Computed values

Al3B5P8 (Pmm2) was studied in DFT-LDA (remark: doubtful: it includes the strain energy of another functional's geometry), where its energy of formation equals 0.18 eV/atom.

An isolated sheet of ordered Hf0.5Zr0.5S2 (biaxially strained in plane by +1.5%) was studied in PBE0@PBE, where its calculated smallest direct gap equals 3.113 eV.